[GGA-PBE] Pt₂HfSSe₅, sheet, +2% uniaxial strain along a shortest lattice vector: lateral strain ε_lat (in-plane) = -0.500 %
[r²SCAN] PtSnS₂Se₂, sheet, +2% uniaxial strain in its plane, at right angles to a shortest lattice vector: lateral strain ε_lat (in-plane) = -0.388 %
[GGA-PBEsol] MnCdCl₄, sheet, -2% uniaxial strain in its plane, at right angles to a shortest lattice vector: lateral strain ε_lat (in-plane) = 0.678 %
[GGA-PBEsol] SnVSe₄, sheet, -2% uniaxial strain along a shortest lattice vector: lateral strain ε_lat (in-plane) = 0.673 %
[GGA-PBE] Sn₂NBr, sheet, +0.8% uniaxial strain in its plane, at right angles to a shortest lattice vector: lateral strain ε_lat (in-plane) = -0.198 %
[GGA-PBE] BiSb₅Te₉, sheet, +0.5% uniaxial strain along a shortest lattice vector: lateral strain ε_lat (in-plane) = -0.119 %
[GGA-PBEsol] BiSbTe₃, sheet, +1.5% uniaxial strain in its plane, at right angles to a shortest lattice vector: lateral strain ε_lat (in-plane) = -0.361 %
[GGA-PBE] SnHfS₂Se₂, sheet, +0.5% uniaxial strain along a shortest lattice vector: lateral strain ε_lat (in-plane) = -0.142 %
[GGA-PBE] Hf3S4Se2, sheet, +1% uniaxial strain in its plane, at right angles to a shortest lattice vector: lateral strain ε_lat (in-plane) = -0.178 %
[GGA-PBEsol] ordered GaTe₀.₅Se₀.₂₅S₀.₂₅, sheet, -2% uniaxial strain along a shortest lattice vector: lateral strain ε_lat (in-plane) = 0.462 %
[r²SCAN] ordered W₀.₅Mo₀.₅S₁.₅Se₀.₅, sheet, -1.6% uniaxial strain in its plane, at right angles to a shortest lattice vector: lateral strain ε_lat (in-plane) = 0.399 %
[GGA-PBEsol] ordered W₀.₅Mo₀.₅Te₂, sheet, -1.5% uniaxial strain in its plane, at right angles to a shortest lattice vector: lateral strain ε_lat (in-plane) = 0.292 %
[GGA-PBEsol] TaZrHf₂Se₈, sheet, +1% uniaxial strain in its plane, at right angles to a shortest lattice vector: lateral strain ε_lat (in-plane) = -0.185 %
[GGA-PBE] ordered Hf₀.₅Zr₀.₅SeTe, sheet, -1% uniaxial strain along a shortest lattice vector: lateral strain ε_lat (in-plane) = 0.206 %
[GGA-PBE] ReMoSe₄, sheet, +0.75% uniaxial strain along a shortest lattice vector: lateral strain ε_lat (in-plane) = -0.142 %
[GGA-PBE] Y2C2IBr, sheet, -1% uniaxial strain along a shortest lattice vector: lateral strain ε_lat (in-plane) = 0.110 %
[GGA-PBEsol] WSe2, sheet, +6% uniaxial strain in its plane, at right angles to a shortest lattice vector: lateral strain ε_lat (in-plane) = -1.419 %
[GGA-PBEsol] VMoS₄, sheet, +1.6% uniaxial strain in its plane, at right angles to a shortest lattice vector: lateral strain ε_lat (in-plane) = -0.372 %
[GGA-PBEsol] Nb2Se2STe, sheet, +1% uniaxial strain in its plane, at right angles to a shortest lattice vector: lateral strain ε_lat (in-plane) = -0.409 %
[GGA-PBEsol] NbHfSe₄, sheet, -0.5% uniaxial strain in its plane, at right angles to a shortest lattice vector: lateral strain ε_lat (in-plane) = 0.085 %
[GGA-PBE] Ge2PBr, sheet, +1.2% uniaxial strain along a shortest lattice vector: lateral strain ε_lat (in-plane) = -0.382 %
[GGA-PBEsol] WTaS₃Se, sheet, -1% uniaxial strain in its plane, at right angles to a shortest lattice vector: lateral strain ε_lat (in-plane) = 0.259 %
[r²SCAN] PtZrS₂Se₂, sheet, +4.5% uniaxial strain along a shortest lattice vector: lateral strain ε_lat (in-plane) = -1.115 %
[GGA-PBEsol] ordered Ta₀.₅Nb₀.₅SSe, sheet, -2% uniaxial strain along a shortest lattice vector: lateral strain ε_lat (in-plane) = 0.381 %
[LDA] PtSnZr₂Se₈, sheet, -0.8% uniaxial strain along a shortest lattice vector: lateral strain ε_lat (in-plane) = 0.216 %
[r²SCAN] PbO, sheet, -1.2% uniaxial strain in its plane, at right angles to a shortest lattice vector: lateral strain ε_lat (in-plane) = 0.330 %
[GGA-PBEsol] SnZrS₂Se₂, sheet, -2% uniaxial strain along a shortest lattice vector: lateral strain ε_lat (in-plane) = 0.500 %
[GGA-PBEsol] MnFeBr4, sheet, +1% uniaxial strain in its plane, at right angles to a shortest lattice vector: lateral strain ε_lat (in-plane) = -0.247 %
[r²SCAN] Hf2ZrS4Se2, sheet, +1.6% uniaxial strain along a shortest lattice vector: lateral strain ε_lat (in-plane) = -0.307 %
[GGA-PBEsol] GaAl₂In₃Se₄Te₂, sheet, +0.75% uniaxial strain along a shortest lattice vector: lateral strain ε_lat (in-plane) = -0.189 %
[GGA-PBEsol] GaIn₂Se₃, sheet, -0.5% uniaxial strain along a shortest lattice vector: lateral strain ε_lat (in-plane) = 0.139 %
[GGA-PBE] CdCaCl₄, sheet, -1.5% uniaxial strain in its plane, at right angles to a shortest lattice vector: lateral strain ε_lat (in-plane) = 0.423 %